{"formula": "B substituting for Si in plane 4 (site 1, 4 Si neighbors) at the a-Ti0.50Si0.50/Si interface, sample 6", "xc": "r2SCAN", "extra volume due to the impurity atom [Å3]": -11.0, "energy left over after taking out the dopant atom [eV]": 0.00012, "magnitude of the residual volume change after removing the dopant [Å3]": 0.043}
{"formula": "Ga for Si in plane 5 (site 3, with 1 Ge and 3 Si as neighbours) at a contact of amorphous Ti0.50(Si,Ge)0.50 on Si0.5Ge0.5, wide sample 3", "xc": "r2SCAN", "extra volume due to the impurity atom [Å3]": 1.55, "energy left over after taking out the dopant atom [eV]": 0.00053, "magnitude of the residual volume change after removing the dopant [Å3]": 0.16}